Calculated properties

## monoclinic AgMg2InSe4 (110) surface (No. 8), outermost layer Se, subsurface Mg and, on the other side, outermost layer Ag, subsurface Se
r²SCAN+rVV10 results
surface energy averaged over both terminations: 0.58 J/m²
average isotropic surface stress (positive = tensile): 0.5 N/m